Formula & Symmetry & System & Method & Result \\
\hline
ScTi2N3 & Immm, no. 71 & spin-orbit: if heavy & phonons alone in r²SCAN, at 300 K & resistivity due to phonon scattering at 300 K, calculated with the r2SCAN functional and any correction for spin-orbit interaction 19.13 μΩ·cm; electron mean free path λ at 300 K (r2SCAN, with any SOC correction) 4.9 nm \\
(110) AgCu2SbS4 surface & I-4, no. 82 & - & r²SCAN+rVV10 & specific surface energy 0.49 J/m^2 \\
BeGeN2 & Pna21, no. 33 & - & r²SCAN & bulk modulus B 208 GPa \\
AgCr2Se4 & Fd-3m & - & r²SCAN & V/N 21.7 Å^3/atom \\